{"compound": "Hf2TaS4Se2", "space_group": "P-1", "system": "Cl substituting for Se, 1 in 8", "method": "PET-MAD-S 1.6 (machine-learned potential)", "remark": "doubtful: it includes the strain energy of another functional's geometry", "energy of substitution [eV]": -0.80}
{"compound": "tetragonal MoRh₂O₆", "space_group": "No. 136", "system": "(0 0 1) facet, 13.5 Å thick", "method": "DFT (r2SCAN)", "average distance from each atom to its closest neighbor [Å]": 1.919, "separation of the film's two opposite outermost atomic planes [Å]": 11.89, "shortest interatomic distance d_min [Å]": 1.800}
{"compound": "tetragonal CoRuScP₂", "space_group": "No. 119", "system": "(1 0 0) facet, 5.7 Å thick", "method": "DFT (PBEsol)", "surface energy per unit area [J/m²]": 2.12}
{"compound": "tetragonal CuSc₄Mg₃", "space_group": "No. 123", "system": "(1 1 0) facet, 11.5 Å thick", "method": "MACE-MPA-0 (machine-learned potential)", "surface energy per unit area [J/m²]": 1.03}
{"compound": "orthorhombic SnPdZr", "space_group": "No. 62", "system": "(0 1 0) facet, 6.8 Å thick", "method": "DFT (PBEsol)", "surface energy per unit area [J/m²]": 1.65}
{"compound": "trigonal SnIr", "space_group": "No. 164", "system": "Co_Ir, substitution level 1/18", "method": "DFT (r2SCAN)", "mean density of states in a window of roughly ±0.4 eV centred on EF [states/eV per atom]": 0.430}
{"compound": "monoclinic Ga₂HgSe₂", "space_group": "No. 12", "method": "TM", "harmonic average of the effective mass of holes over crystal directions [m0]": 0.282}
{"compound": "triclinic Al₃GaInSb₅", "space_group": "No. 1", "system": "Hg_Al (site 3 of 3), substitution level 1/9", "method": "MS0", "remark": "doubtful: it includes the strain energy of another functional's geometry", "energy of substitution [eV]": 0.86}
{"compound": "HfPd14Ag", "space_group": "P4/mmm", "system": "neutral Pd vacancy (site 1 of 5), 32-atom cell", "method": "mBEEF", "mean density of states in a window of roughly ±0.4 eV centred on EF [states/eV per atom]": 1.012}
{"compound": "orthorhombic TiYO₃", "system": "P_O (5-fold site), substitution level 1/24", "method": "hybrid DFT (HSE06)", "calculated largest energy gap near the Fermi level [eV]": 0.978, "calculated occupied-unoccupied gap [eV]": 0.916, "total spin magnetic moment of the cell [μB]": 7, "highest spin magnetic moment among all atomic sites [μB]": 0.857, "measured": "undoped TiYO3 (Pnma): band gap 1.0 eV (Mott gap, approximate)"}
{"compound": "Nb8Ge", "space_group": "Fmmm", "system": "(100) surface, 9.2 Å film", "method": "DFT (PBEsol)", "mean density of states in a window of roughly ±0.2 eV centred on EF [states/eV per atom]": 1.134}
{"compound": "Ge3Se4", "space_group": "C2/m", "method": "DFT (PBEsol)", "shortest interatomic distance d_min [Å]": 2.591}
{"compound": "FrAgS", "space_group": "Cmcm", "system": "neutral Fr vacancy, 24-atom cell", "method": "r²SCAN50", "remark": "doubtful", "total spin magnetic moment of the cell [μB]": 0.000, "highest spin magnetic moment among all atomic sites [μB]": 0.000}
{"compound": "tetragonal MnC₄N₆", "space_group": "No. 136", "system": "O_N (next to 1 C), substitution level 1/24", "method": "PBEsol+DMFT", "remark": "not the ground state", "largest persistent d-electron local moment in the paramagnet [μB]": 4.801, "largest equal-time local magnetic moment of any d shell [μB]": 4.822}
{"compound": "tetragonal Ga₄GeSb₂Te", "space_group": "No. 121", "system": "(1 0 0) facet, 9.0 Å thick", "method": "HISS", "conduction band minimum below the vacuum level [eV]": 4.09}
{"compound": "HfTiSi", "space_group": "P31m", "system": "neutral Hf vacancy, 27-atom cell, from the pure elements", "method": "DFT (r2SCAN)", "E_form [eV]": 4.56}
{"compound": "tetragonal InPd₁₄Zr", "space_group": "No. 123", "system": "In_Pd (q = 0) (site 3 of 5), 32-atom cell, chemical potentials of the pure elements", "method": "r²SCAN+D3(BJ)-ATM", "E_form [eV]": -1.87}
{"compound": "tetragonal ScLaMg₆", "space_group": "No. 123", "system": "Sc_La (q = 0), 32-atom cell, chemical potentials of the pure elements", "method": "DFT (PBEsol)", "E_form [eV]": 0.39}
{"compound": "Sr2Na4Se3S", "space_group": "Cm", "method": "DFT (PBEsol)", "harmonic average of the effective mass of holes over crystal directions [m0]": 0.692, "mixing energy relative to SrNa₂S₂ and SrNa₂Se₂ in the P-3m1 structure [meV atom⁻¹]": 3.888}
{"compound": "monoclinic Sc₈C₂N₂SeS₃", "space_group": "No. 12", "method": "PET-OMAD-S (machine-learned potential)", "G_VRH [GPa]": 98.99, "polycrystalline Young's modulus (Hill) [GPa]": 237.5, "maximum phonon frequency at Γ (simulation cell) [cm⁻¹]": 536.4, "mixing energy relative to Sc₄CNSe₂ and Sc₄CNS₂ in the P2/m structure [meV atom⁻¹]": 7.005, "Poisson's ratio (Voigt–Reuss–Hill average)": 0.200, "polycrystalline longitudinal elastic wave velocity vl [km/s]": 7.944}
{"compound": "BaMgH4", "space_group": "Cmcm", "system": "(110) surface, 3.9 Å film", "method": "DFT (PBEsol)", "surface energy per unit area [J/m²]": 0.55}
{"compound": "MoWS₃Se", "system": "sheet", "method": "DFT (r2SCAN)", "remark": "doubtful", "VBM depth below vacuum [eV]": 5.65}
{"compound": "CrSeI", "space_group": "Pmmn", "system": "sheet, 3 layers", "method": "DFT (LDA)", "work function φ [eV]": 5.48}
{"compound": "LuScNi2Ga4", "space_group": "Amm2", "method": "DFT (PBEsol)", "mean density of states in a window of roughly ±0.4 eV centred on EF [states/eV per atom]": 0.410, "G_VRH [GPa]": 66.38, "polycrystalline Young's modulus (Hill) [GPa]": 167.4, "maximum phonon frequency at Γ (simulation cell) [cm⁻¹]": 251.7, "mixing energy relative to ScNiGa₂ and LuNiGa₂ in the Cmcm structure [meV atom⁻¹]": 2.657, "Poisson's ratio (Voigt–Reuss–Hill average)": 0.261}